Calculated properties

compound & system & functional & remark & result \\
\hline
Si₂O≡Si• centre near the interface of SiO2 on Si0.75Ge0.25(001) pseudomorphically strained to Si & 0.7 Å into the Si0.75Ge0.25 from interface 2, total charge 0, reaction: Si• + HF → Si-F + H & r²SCAN+rVV10 & one path at one site in one model; the released atom ends up bonded, not free; not checked against measurements & energy of the initial state relative to the neutral dangling bond alone and HF in the gas 0.11 eV; energy of the transition state relative to the neutral dangling bond alone and HF in the gas 0.87 eV; energy of the final state relative to the neutral dangling bond alone and HF in the gas -0.80 eV; reaction energy from separated reactants to separated products 0.08 eV \\
carbon dangling bond (C on a top-layer Si site, with three C neighbors) near the interface between SiO2 and the polar faces of 4H-SiC (model 4) & 0.9 Å into the 4H-SiC from interface 1, the Si face, (0001), of 4H-SiC against SiO2, total charge 0, reaction: C• + HF → C-F + H & RPBE & one path at one site in one model; not checked against measurements & energy of the initial state relative to the neutral dangling bond alone and HF in the gas 0.33 eV; energy of the transition state relative to the neutral dangling bond alone and HF in the gas 2.80 eV; energy of the final state relative to the neutral dangling bond alone and HF in the gas 2.13 eV; reaction energy from separated reactants to separated products 1.82 eV \\
•Si≡O3 defect near the SiO2/Si(110) interface & 4.3 Å into the amorphous SiO2 from interface 2, total charge 0, reaction: Si• + HF → Si-F + H & r²SCAN & one path at one site in one model; the released atom ends up bonded, not free; may include a change elsewhere in the stack; the reactants have a lower arrangement; not checked against measurements & energy of the initial state relative to the neutral dangling bond alone and HF in the gas 0.06 eV \\